Computed values

Y2CuAl3 (space group #8) / HSE / average volume per atom: 20.4 Å³/atom
ordered In0.25Ga0.75P0.5Sb0.5 (space group #156), biaxial ε_∥ = +1.5%, (0001) plane / r2SCAN+SOC / average volume per atom: 26.5 Å³/atom
Mg2LaZn2 (space group #139), biaxial ε_∥ = -3%, (110) plane / r²SCAN / average volume per atom: 22.1 Å³/atom
antiperovskite Sr3SnO / HSE / average volume per atom: 27.3 Å³/atom
HgCu4 (space group #87), uniaxially strained by -2% along [110] / PET-OMat-S (machine-learned potential) / average volume per atom: 13.8 Å³/atom
Hf2GeSb3 (space group #115) / HSE / average volume per atom: 22.1 Å³/atom
Sc2TiC2 (space group #15) / HSE / average volume per atom: 14.3 Å³/atom
ordered Ba0.5Ca0.5S (space group #166), biaxial ε_∥ = +1.6%, (0001) plane / r²SCAN / average volume per atom: 28.4 Å³/atom
AuBiO2 (space group #12) / HSE / average volume per atom: 18.5 Å³/atom
Y2PtCu (space group #123) / N12 / average volume per atom: 20.5 Å³/atom
Au3AgZn4 (space group #166), pressurized to 5 GPa / GGA-PBEsol / average volume per atom: 14.8 Å³/atom
SrGeNb2O8 (space group C2/m), -3% biaxial strain in the (001) plane / GGA-PBEsol / average volume per atom: 14.4 Å³/atom